DFT results

r²SCAN+rVV10 gives a two-dimensional (2D) nanosheet of rhombohedral nickel bromide NiBr2 (R-3m) (3L) a net magnetic moment of 0.67 μB/atom.

LDA predicts that L12 MnNi3 (Pm-3m) has a net magnetic moment of 1.01 μB/atom. Measurements on MnNi3 (Pm-3m) find a saturation moment per atom of 1.1 μB (Cu3Au type, 0 K, ordered state).

r²SCAN predicts that hexagonal Co-Ag-Cu compound CoAgCu2 (P-6m2) has a net magnetic moment of 0.46 μB/atom.

PBEsol predicts that tetragonal rutile VO2 has a net magnetic moment of 0.33 μB/atom.

PBEsol gives a (111) film of Ni (about 12 Å thick, with Cu for the outermost Ni) a net magnetic moment of 0.37 μB/atom.

PBEsol gives trigonal silver chromium telluride AgCrTe2(11-20) surface (P-3m1) (4.2 Å thin film) a net magnetic moment of 0.75 μB/atom.

PBEsol gives L10 NiFe(1 1 0) surface (P4/mmm) (8.7 Å thin film) a net magnetic moment of 1.68 μB/atom.

PW91 gives fcc Fe(0 0 1) surface (Fm-3m) (3.5 Å thin film) (remark: not the ground state) a net magnetic moment of 2.81 μB/atom.

PBEsol gives CsCl-type BeCo(1 1 0) surface (14.5 Å thin film) a net magnetic moment of 0.23 μB/atom.

HSE03 gives rhombohedral sodium magnesium manganese oxide Na2MgMn3O8 (R-3m) a net magnetic moment of 0.64 μB/atom.

vdW-DF-cx gives L10 NiPt(1 1 0) surface (17.1 Å thin film) a net magnetic moment of 0.52 μB/atom.

PBE gives cubic CuRh2O4 a net magnetic moment of 0.12 μB/atom.

AM05 gives tetragonal Ru-Fe-Ni compound RuFe2Ni(1 1 0) surface (P4/mmm) (6.3 Å thin film) a net magnetic moment of 1.78 μB/atom.

r²SCAN predicts that orthorhombic Ru-Co-Cu-Al compound Ru2CoCuAl2(1 0 0) surface (Cmmm) (8.2 Å thin film) has a net magnetic moment of 0.47 μB/atom.

PBE gives a (110) film of CoTi (about 8 Å thick, with Al for the outermost Ti) a net magnetic moment of 0.22 μB/atom.

PBEsol gives B20 MnGe a net magnetic moment of 0.91 μB/atom. When MnGe (P213) is measured, the saturation moment per atom is 0.95 μB (B20, in a saturating field, 5 K, approximate; field-induced technical saturation above about 13 T, helimagnet, magnetization curves).